Computed values

r2SCAN+rVV10 run on TlSnCl3 (space group Cmcm, no. 63) finished: valence-band separation Ev1 − Ev2 = 0.66 eV